{"formula": "atomic hydrogen on the silicon-terminated (112) face of tetragonal WSi2 precovered with chlorine at 4.8 atoms/nm²", "case": "1.24 nm² cell", "xc": "rev-vdW-DF2", "net Bader charge on the adsorbate [e]": -0.28, "work function change on adsorption [eV]": -0.04, "highest harmonic wavenumber of the adsorbate [cm-1]": 1857}
{"formula": "I adatom on the Ir(111) surface with an initial F areal density of 11.6 nm⁻²", "case": "1.03 nm² cell", "xc": "rev-vdW-DF2", "net Bader charge on the adsorbate [e]": 0.40, "work function change on adsorption [eV]": -0.72, "highest harmonic wavenumber of the adsorbate [cm-1]": 151}
{"formula": "SiH4 adsorbate on the silicon-terminated (111) face of NiSi2 already covered by 15.6 additional silicon atoms per square nanometer", "case": "1.15 nm² cell", "xc": "rev-vdW-DF2", "net Bader charge on the adsorbate [e]": -0.03, "work function change on adsorption [eV]": -0.06, "highest harmonic wavenumber of the adsorbate [cm-1]": 2173}
{"formula": "atomic Cl on CH3-precovered (7.5 nm⁻²) Al/Ni-terminated NiAl(110)", "case": "0.94 nm² cell", "xc": "rev-vdW-DF2", "remark": "the layer has a lower arrangement that the search missed", "net Bader charge on the adsorbate [e]": -0.79, "work function change on adsorption [eV]": 0.41, "highest harmonic wavenumber of the adsorbate [cm-1]": 239}
{"formula": "NH3 adsorbed on Ru(0001) precovered with 1.9 Me-amd per nm²", "case": "1.59 nm² cell, Me-amd: N,N'-dimethylacetamidinate", "xc": "rev-vdW-DF2", "net Bader charge on the adsorbate [e]": 0.08, "work function change on adsorption [eV]": -0.21, "highest harmonic wavenumber of the adsorbate [cm-1]": 3419}
{"formula": "CHF3(ads) on bare monoclinic-phase HfO2(001)", "case": "coverage 0.95 per nm², intact", "xc": "r2SCAN+rVV10", "remark": "the surface is metastable, as it has a lower form; a bond of the surface opens", "net Bader charge on the adsorbate [e]": -0.01, "vacuum level shift on adsorption [eV]": -0.34}
{"formula": "COOH adsorbed on Mo(321) precovered with 3.6 N(CH3)2 per nm²", "case": "1.11 nm² cell", "xc": "rev-vdW-DF2", "net Bader charge on the adsorbate [e]": -0.93, "work function change on adsorption [eV]": 0.18, "highest harmonic wavenumber of the adsorbate [cm-1]": 3459}